Simulation summary

Formula, Case, Functional, Remark, Result
N2 on ethylbenzene-modified Ru(0001) (1.3 ethylbenzene molecules nm⁻²), "1.59 nm² cell, PhEt: ethylbenzene", r²SCAN+rVV10//rev-vdW-DF2, the same calculation in rev-vdW-DF2 missed its lab check on clean surfaces, binding energy to the surface (negative if bound) -0.81 eV
"NH3/Si0.5Ge0.5(100)-p(2×2), bare surface, buckled dimers", "coverage 0.82 per nm², intact", RPA@PBEsol//r²SCAN+rVV10, this method missed its lab check; one random arrangement of the alloy, ΔE_ads (negative means binding) -1.44 eV
"SiH4 adsorbed on fluorinated MgO(111), with 13.1 bridging F per nm²", "coverage 1.09 per nm², intact", ωB97M-V//r²SCAN+rVV10, not checked against measurements, ΔE_ads (negative means binding) -0.18 eV
CH2CHCCH* on Al/Co-terminated CoAl(110), -, RPBE//rev-vdW-DF2, the same calculation in rev-vdW-DF2 missed its lab check, binding energy to the surface (negative if bound) -1.84 eV; formation energy referenced to gas-phase CH4 and H2 5.28 eV